DFT results

Calculations on CaMg2Ir (space group Cmcm) with DFT-r2SCAN yield a lattice constant a of 4.242 Å, a lattice constant b of 10.35 Å, a lattice constant c of 8.025 Å, a density of 5.296 g/cm³, a mean distance to the nearest neighbour of 2.782 Å and a shortest distance between two atoms of 2.708 Å. Calculations on Ta on the Nb site (Ta_Nb) in TiNb2V2B6 (space group Cmmm) (1/8 substitution) with DFT-r2SCAN yield a lattice constant a of 3.058 Å, a lattice constant b of 22.09 Å, a lattice constant c of 3.183 Å, a mean distance from the doped site to its 7 nearest neighbours of 2.369 Å and a change in volume per atom of -0.091 %. With DFT-r2SCAN, we obtain for Si on the As site (SiAs) (site 1 of 2) in ordered AlAs0.6Sb0.4 (space group Cm) (1/15 substitution) a lattice constant a of 7.171 Å, a lattice constant b of 20.87 Å, a lattice constant c of 4.131 Å, a mean distance from the doped site to its 4 nearest neighbours of 2.432 Å and a change in volume per atom of -0.035 %. Calculations on Mg3ZnSe3Te (space group Pmm2) with DFT-HSE06 yield a lattice constant a of 4.233 Å, a lattice constant b of 4.262 Å, a lattice constant c of 11.99 Å, a density of 3.858 g/cm³, a mean distance to the nearest neighbour of 2.571 Å and a mean distance from Se to its 4 nearest neighbours of 2.570 Å. With DFT-r2SCAN, we obtain for WRuB4 (space group P-6m2) a lattice constant a of 2.917 Å and a lattice constant c of 7.494 Å. With r²SCAN+D3(BJ), we obtain for Lu on the Sn site (LuSn) in alpha-SnO (space group P4/nmm) (1/16 substitution) a lattice constant a of 3.782 Å, a lattice constant c of 4.685 Å, a mean distance from the doped site to its 4 nearest neighbours of 2.160 Å and a change in volume per atom of -2.715 %. With DFT-PBEsol, we obtain for FeCo7Ni4 (space group Cm) a lattice constant a of 12.78 Å, a lattice constant b of 2.454 Å and a lattice constant c of 8.014 Å. Calculations on Mn on the Zr site (MnZr) (next to 2 Nb and 6 Rh) in Zr6NbRh5 (space group C2/m) (1/12 substitution) with DFT-r2SCAN yield a lattice constant a of 8.119 Å, a lattice constant b of 13.78 Å, a lattice constant c of 4.593 Å, a mean distance from the doped site to its 8 nearest neighbours of 2.867 Å and a change in volume per atom of -1.380 %.